{"compound": "Si hopping along Si⁰-Si³⁺-O at a Si(110)/SiO2 interface, model A (entry 8: Si-Si 2.34 Å, Si-O-Si 134°)", "method": "r2SCAN (CP2K, relaxed)", "defect formation energy E_form, taking the atom in crystalline silicon as the reference [eV]": 3.92, "E_final − E_initial for the jump [eV]": -0.628}